DFT results

* diamond cubic elemental silicon, Re_Si center, charge +1, spin 1, about Td symmetry, nucleus: Si with 4 Si at 2.35 to 2.36 Å, 4.54 Å from the atom with the most spin, mean of 12 alike: HSE06 (remark: a mean over unlike nuclei or directions; the isotropic part lacks core polarization) eigenvalue of A(²⁹Si) closest to zero 0.52 MHz, intermediate-magnitude principal value of the ²⁹Si hyperfine tensor 1.06 MHz, largest-magnitude principal value of the ²⁹Si hyperfine tensor 1.13 MHz